Simulation summary

Crystal	Symmetry	Theory	Energy separation ΔE to the next valence band [eV]
TaK2SbO6	Fm-3m	r²SCAN	0.00
C8H18N2O4	P-1	r²SCAN+rVV10	0.05
Ti2LiN3	Immm	r²SCAN	0.02
Sn2SrRb2S4	C2/m	r²SCAN+rVV10	1.40
C2H5CdN3O5S	P-1	r²SCAN+rVV10	0.03
ZrNaRb2OF5	I4mm	r²SCAN	0.00
WAc2N4	C2/m	r²SCAN	0.02
Tl2AgNp3O12	R-3m	r²SCAN	0.39
BeCdSn2As4	I-4	r²SCAN+rVV10	0.00
AgScSeS	R3m	r²SCAN	0.00
Pb3TlBr7	C2/m	r²SCAN+rVV10	0.18
K2Mg(SO4)2·2H2O	P-1	r²SCAN	0.04
C8H20S2Si2	P-1	r²SCAN+rVV10	0.00
FrBeCl3	C2/m	r²SCAN+rVV10	0.00
Ag2CsBrCl2	P21/m	r²SCAN+rVV10	0.02
Rb2HfO4H2	C2/m	r²SCAN	0.22
GaZn3AgS5	P1	r²SCAN	0.02
V2O11Se2	C2/c	r²SCAN	0.00
Nd2TiO5	Pnma	r²SCAN	0.00
ordered Cd0.5Zn0.5S	P-4m2	r²SCAN	0.00
KLiYF5 (KLYF)	P21/c	r²SCAN	0.00
C4H8N10O6	P-1	r²SCAN+rVV10	0.03
Ca4AsNTe	Cmcm	r²SCAN+rVV10	0.00
C9H12O4	P-1	r²SCAN+rVV10	0.38
Sr5As2OS	P4/mmm	r²SCAN+rVV10	0.00
Cs2NaMg2H7	I4/mmm	r²SCAN+rVV10	0.09
AuK3Rb2P2	P63/mmc	r²SCAN+rVV10	0.00
CaSrLi4Si2O8	Pbcm	r²SCAN	0.00
Tl3BiPa2O9	P-3m1	r²SCAN	0.43
UTl4Se5	I4/m	r²SCAN+rVV10	0.00
Th3PN3	R-3	r²SCAN	0.00
Zn2NF (zinc nitride fluoride)	Pna21	r²SCAN	0.00